Experiment gives the (110) surface of InP (F-43m) an electron affinity of 4.38 eV (single crystal, (110) face, photoelectric threshold minus gap). optB86b-vdW gives the zincblende indium(III) phosphide(110) surface (8.4 Å film) a conduction band minimum below the vacuum level of 4.21 eV.
DFT (PBE) predicts that the Si5C3Ge2(100) surface (C2) (7.6 Å film) has a conduction band minimum below the vacuum level of 4.26 eV.
HSE06@PBE gives the aluminium tantalate(100) surface (C2/m) (11.6 Å film) a conduction band minimum below the vacuum level of 3.01 eV.
DFT-LDA predicts that the (10-10) surface of CsCaBr3 (P63/mmc) (13.4 Å film) has a conduction band minimum below the vacuum level of 2.22 eV.
DFT (PBE) predicts that the phenacite-type germanium(IV) nitride(0001) surface (4.7 Å film) has a conduction band minimum below the vacuum level of 5.77 eV.
r2SCAN meta-GGA predicts that the TlYS2(11-20) surface (R-3m) (5.9 Å film) has a conduction band minimum below the vacuum level of 3.12 eV.
HSE06@PBE predicts that the (010) surface of GaAlSb2 (Cm) (6.6 Å film) has a conduction band minimum below the vacuum level of 4.47 eV.
rev-vdW-DF2 predicts that an ultrathin sheet of SnGeSe2 (Pmc21) (1 layer) (remark: doubtful) has a conduction band minimum below the vacuum level of 3.85 eV.